First-principles data

r2SCAN gives 1L-TiOCl2 in the NbOI2-type phase (optimized from a polar starting geometry) (remark: the same calculation in r2SCAN+rVV10 missed its lab check; another form is lower than the polar one) a metal off-center displacement along the metal–oxygen chain axis of 0.202 Å.

r2SCAN predicts that an NbOI2-type monolayer of NbOCl2 (at +4% strain along the halogen-bridged axis with the other axis held, relaxed from a polar start) (remark: the same calculation in r2SCAN+rVV10 missed its lab check) has a metal off-center displacement along the metal–oxygen chain axis of 0.130 Å.

LDA gives 1L-TiOBr2 in the NbOI2-type phase (optimized from a polar starting geometry) (remark: the same calculation in r2SCAN+rVV10 missed its lab check) a metal off-center displacement along the metal–oxygen chain axis of 0.133 Å.